When a C_N center (6-fold site) in TaLaN2O (Fmmm, No. 69) (1 out of 12) is calculated with PET-OMat-S (machine-learned potential), the substitutional energy is 3.35 eV.

When Sb substituting for Ge (site 5 of 5) in GeC (Cm) (1 in 15) is calculated with AM05 (remark: doubtful: it includes the strain energy of another functional's geometry), the substitutional energy is 3.04 eV.

When an Au_Pd center in NiAs-type palladium monotelluride (1 out of 16) is calculated with LDA (remark: doubtful: it includes the strain energy of another functional's geometry), the substitutional energy is 0.83 eV.

When a F_O center (site 4 of 5) in MoW3O12 (Amm2, No. 38) (1 out of 24) is calculated with GGA-PBE (remark: doubtful: it includes the strain energy of another functional's geometry), the substitutional energy is -1.12 eV.

We ran MACE-MPA-0 (machine-learned potential) on a Zn_Co center in PtCo3Si4 (R3, No. 146) (1 out of 12) and found that its substitutional energy is 2.17 eV.

When a Cr_Pt center in PtSnSe4 (P-3m1, No. 164) (1 out of 4) is calculated with rVV10, the substitutional energy is 0.22 eV.

When an Al_Cd center (site 2 of 3) in ZnCd5Se6 (R3, No. 146) (1 out of 10) is calculated with AM05, the substitutional energy is 0.63 eV.

When a N_C center (5-fold site) in HfC (hafnium carbide) (P63mc, No. 186) (1 out of 16) is calculated with GGA-PBEsol, the substitutional energy is -2.64 eV.

We ran r²SCAN on Bi substituting for Mg in MgZn3O4 (P3m1) (1 in 4) and found that its substitutional energy is 6.36 eV.

When a Sn_As center (next to 1 As, 2 Ni and 1 Pt) in PtNiAs4 (P21/c, No. 14) (1 out of 16) is calculated with r²SCAN (remark: doubtful: it includes the strain energy of another functional's geometry), the substitutional energy is 0.72 eV.

When a C_N center in cubic hafnium(IV) nitride (1 out of 16) is calculated with r²SCAN, the substitutional energy is 3.65 eV.

When a Sn_Bi center (next to 6 Se) in laitakarite (Bi4Se3) (1 out of 16) is calculated with PBE+D3(BJ), the substitutional energy is -0.17 eV.

We ran WC on a F_O center in NiO (nickel oxide) (R-3m, No. 166) (1 out of 14) (remark: doubtful: it includes the strain energy of another functional's geometry) and found that its substitutional energy is 0.46 eV.

When a Ge_Al center (site 3 of 4) in Al4InP3As2 (Imm2, No. 44) (1 out of 12) is calculated with PET-OMAD-S+D3(BJ) (machine-learned potential), the substitutional energy is 1.14 eV.

We ran GGA-PBE on Ga substituting for Sn (next to 4 S and 2 Se) in Sn2S3Se (Ima2) (1 in 8) and found that its substitutional energy is 0.66 eV.

We ran r²SCAN on Br substituting for Se (site 2 of 6) in a sheet of Zr3HfSe8 (1 in 24) (remark: doubtful) and found that its substitutional energy is 0.52 eV.

When a Sb_S center (site 4 of 6) in MoTiPdS6 (Cm, No. 8) (1 out of 18) is calculated with LDA (remark: doubtful: it includes the strain energy of another functional's geometry), the substitutional energy is 0.93 eV.

When a Pb_Sn center (next to 4 Sn) in SiSn (P3m1, No. 156) (1 out of 12) is calculated with LDA, the substitutional energy is 0.39 eV.

We ran PW91 on Sn substituting for Ga in Ga4AsN3 (P-43m) (1 in 16) (remark: doubtful: it includes the strain energy of another functional's geometry) and found that its substitutional energy is 1.01 eV.

We ran r²SCAN on a F_C center (site 4 of 4) in Si2C3 (I-4m2, No. 119) (1 out of 30) (remark: doubtful: it includes the strain energy of another functional's geometry) and found that its substitutional energy is 1.59 eV.

When a Sn_In center (site 2 of 2) in GaIn5N6 (P31m, No. 157) (1 out of 15) is calculated with r²SCAN, the substitutional energy is 0.67 eV.

When a Co_Si center (next to 2 Ge and 2 Si) in Si2CGe (Pmm2, No. 25) (1 out of 16) is calculated with GGA-PBE, the substitutional energy is -2.70 eV.

When an Al_Si center in RuLaSi (P4/nmm, No. 129) (1 out of 8) is calculated with PET-MAD-S 1.6 (machine-learned potential), the substitutional energy is 0.75 eV.

When a Br_S center (3-fold site) in a sheet of Bi2S3 (bismuth sulfide) (1 out of 18) is calculated with r2SCAN+D3(BJ) (remark: doubtful: it includes the strain energy of another functional's geometry), the substitutional energy is 0.13 eV.